Q: What does r2SCAN+rVV10 give for a Pb atom occupying a Ti lattice site (Pb_Ti) (site 2 of 2) in CHfN2Ti2 [Imm2, No. 44] (1 in 10) (remark: doubtful: it includes the strain energy of another functional's geometry)?
A: The substitution energy is 8.3 eV.

Task: estimate the SCAN result for Ge substituting for Al (next to 3 As and 1 Sb) in Al3As2Sb [Cm] (1 in 15) (remark: doubtful: it includes the strain energy of another functional's geometry).
Answer: substitution energy 1.9 eV

Task: estimate the DFT (PBE) result for a Sn atom occupying an Al lattice site (Sn_Al) (next to 2 As and 2 P) in Al3As2P [Imm2, No. 44] (1 in 15) (remark: doubtful).
Answer: substitution energy 1.8 eV

Q: What does DFT-LDA give for Sb substituting for Se in a sheet of HfSe2 (under -0.8% of biaxial strain in its plane, 1 in 24) (remark: doubtful: it includes the strain energy of another functional's geometry)?
A: The substitution energy is 2.6 eV.

Q: What does DFT (PBE) give for Ge substituting for Si in MnP-type NiSi [Pnma] (1 in 16)?
A: The substitution energy is 0.5 eV.

Task: estimate the DFT (PBE) result for a Ni atom occupying a Cu lattice site (Ni_Cu) in C15 Cu2Mg (1 in 16).
Answer: substitution energy -0.1 eV

Q: What does DFT-LDA give for an As atom occupying a Se lattice site (As_Se) (site 1 of 2) in Pt2SSe2Te [Pm, No. 6] (1 in 8) (remark: doubtful: it includes the strain energy of another functional's geometry)?
A: The substitution energy is 0.2 eV.

Task: estimate the DFT-LDA result for Ca substituting for Ba in BaPtSi3 [I4mm] (1 in 5) (remark: doubtful: it includes the strain energy of another functional's geometry).
Answer: substitution energy 0.0 eV

Task: estimate the MACE-MPA-0 (machine-learned potential) result for an O atom occupying a C lattice site (O_C) in Al2BCTi4 [P-3m1, No. 164] (1 in 4).
Answer: substitution energy -3.3 eV

Q: What does DFT (PBEsol) give for an Al atom occupying a Si lattice site (Al_Si) in GeN4Si2 [I-42d, No. 122] (1 in 8)?
A: The substitution energy is 1.3 eV.

Task: estimate the WC result for an Ag atom occupying a Zn lattice site (Ag_Zn) in Mg3ZnS4 (magnesium zinc sulfide) [Pm-3m, No. 221] (1 in 4).
Answer: substitution energy 1.4 eV

Task: estimate the DFT (PBEsol) result for a Na atom occupying a Ca lattice site (Na_Ca) in CsCaH3 (cesium calcium hydride) [R-3m, No. 166] (under -1% of biaxial strain in the (111) plane (on the ordered crystal's own axes), 1 in 7) (remark: doubtful: it includes the strain energy of another functional's geometry).
Answer: substitution energy 3.8 eV

Q: What does DFT-LDA give for a Nb atom occupying a W lattice site (Nb_W) in 2H-Se2W (1 in 8) (remark: doubtful: it includes the strain energy of another functional's geometry)?
A: The substitution energy is -0.7 eV.

Task: estimate the PBE+D3(BJ) result for Sn substituting for In in CuPt-ordered InGaAs2 [R3m] (1 in 7) (remark: doubtful: it includes the strain energy of another functional's geometry).
Answer: substitution energy 0.8 eV

Q: What does DFT (PBE) give for Ir substituting for Pt in pyrite-type PtSb2 [Pa-3] (1 in 8)?
A: The substitution energy is 0.6 eV.

Q: What does vdW-DF2 give for an Ir atom occupying a Ni lattice site (Ir_Ni) in TiNiSn intermetallic [I-4m2, No. 119] (under +0.75% of biaxial strain in the (001) plane, 1 in 8) (remark: doubtful: it includes the strain energy of another functional's geometry)?
A: The substitution energy is 0.0 eV.

Q: What does MACE-MPA-0 (machine-learned potential) give for a Se atom occupying a Bi lattice site (Se_Bi) in CaCdBiF (calcium cadmium bismuth fluoride) [P4/nmm, No. 129] (1 in 8)?
A: The substitution energy is -1.6 eV.

Task: estimate the r2SCAN meta-GGA result for a Mo atom occupying a Zr lattice site (Mo_Zr) in AuBe5-type Ni5Zr (1 in 4) (remark: doubtful: it includes the strain energy of another functional's geometry).
Answer: substitution energy 2.0 eV

Task: estimate the vdW-DF2 result for an Al atom occupying a Zn lattice site (Al_Zn) in CsCl-type LaZn (1 in 16) (remark: doubtful: it includes the strain energy of another functional's geometry).
Answer: substitution energy 0.2 eV

Q: What does MACE-MPA-0 (machine-learned potential) give for an Au atom occupying a Co lattice site (Au_Co) in TaCo2 intermetallic [Fd-3m, No. 227] (1 in 16)?
A: The substitution energy is 1.2 eV.

Task: estimate the MACE-MPA-0 (machine-learned potential) result for a Ru atom occupying a Co lattice site (Ru_Co) in CoNiAl2 intermetallic [P4/mmm, No. 123] (1 in 8).
Answer: substitution energy -0.2 eV

Q: What does DFT-LDA give for a Zr atom occupying a Nb lattice site (Zr_Nb) in NbS3SeW [P3m1, No. 156] (1 in 4) (remark: doubtful: it includes the strain energy of another functional's geometry)?
A: The substitution energy is -0.2 eV.

Q: What does DFT (PBE) give for a Ti atom occupying a W lattice site (Ti_W) (next to 2 C and 4 N) in CN3Nb2W2 [Pm, No. 6] (1 in 6) (remark: doubtful: it includes the strain energy of another functional's geometry)?
A: The substitution energy is -2.6 eV.

Task: estimate the r2SCAN+D3(BJ)-ATM result for In substituting for Cd in CdZn5STe5 [P3m1] (1 in 4) (remark: doubtful: it includes the strain energy of another functional's geometry).
Answer: substitution energy 1.0 eV

Task: estimate the PBE+D3(BJ) result for a Ge atom occupying a Ga lattice site (Ge_Ga) (site 1 of 2) in epsilon-GaTe [P-6m2, No. 187] (1 in 16).
Answer: substitution energy 1.2 eV

Q: What does r2SCAN meta-GGA give for a C atom occupying a N lattice site (C_N) in WMoN2 (tungsten molybdenum nitride) [P63/mmc, No. 194] (1 in 16)?
A: The substitution energy is 0.1 eV.

Q: What does PBE+D3 give for Te substituting for S in chalcopyrite CuInS2 [I-42d] (1 in 16) (remark: doubtful: it includes the strain energy of another functional's geometry)?
A: The substitution energy is 0.8 eV.

Task: estimate the SevenNet-0 (machine-learned potential) result for N substituting for O in Cu2O [Pn-3m] (1 in 8).
Answer: substitution energy 2.3 eV

Q: What does DFT (PBE) give for N substituting for C in HfTiC2 [R-3m] (1 in 14)?
A: The substitution energy is -2.0 eV.

Task: estimate the r2SCAN meta-GGA result for Cd on a lattice site (Cd_La) in fcc La (1 in 27) (remark: doubtful).
Answer: substitution energy -0.7 eV

Q: What does DFT (PBE) give for a Ge atom occupying a Sn lattice site (Ge_Sn) in HfO8Si2Sn [I-4m2, No. 119] (1 in 4)?
A: The substitution energy is 1.7 eV.

Q: What does DFT-LDA give for a Pb atom occupying a Li lattice site (Pb_Li) in LiZnP (lithium zinc phosphide) [F-43m, No. 216] (1 in 16) (remark: doubtful: it includes the strain energy of another functional's geometry)?
A: The substitution energy is 5.0 eV.